First-principles data

* GaP channel with an a-Ti0.8Nd0.2O1.9 dielectric: r2SCAN with hybrid band edges (remark: a learned potential made the glass; this method failed its lab check; 4f levels left out) ΔE_c (Ti0.8Nd0.2O1.9 relative to GaP) 0.363 eV
* Rh3P2 in P-4m2: r²SCAN energy of the lowest plasmon mode 21.33 eV, spectral width of the hyperbolic regime 0.00 eV
* CsICl2 in R-3m: r2SCAN+rVV10 shifted to the HSE06 gap constringence 21
* Mo2 Ni1 Pd6 in Fmmm: r2SCAN + SOC magnetocrystalline anisotropy K 0.14 MJ/m³, magnetic anisotropy ΔE 0.11 meV per magnetic atom